Calculated properties

Task: estimate the PBEsol ΔSCF on r²SCAN+rVV10 geometries result for a surface Ti atom (bonded to H and 5 N; 0.1 Å below the adsorbate-free surface's top heavy atom) beside intact adsorbed SiH(NMe2)3 on clean TiN(100) surface (adsorbed at a surface density of 0.86 × 10¹⁴ per cm²) (remark: its lab check passed, but had no case like this; its calibration, in a metal, may not carry over).
Answer: Ti 2p3/2 core-level binding energy (CLBE, Fermi-level reference, aligned to one measured peak) 454.74 eV

Q: What does r²SCAN give for interstitial Au in amorphous As₂Se₃ (ensemble mean over amorphous models, lowest-energy site in each) (remark: not checked against measurements; a learned potential made the glass; the guest binds to a flaw of the glass in some cells; a charge between them is left out, as it didn't stay on the guest; inside a band)?
A: The E(+3/+1) - E_VBM is -0.15 eV.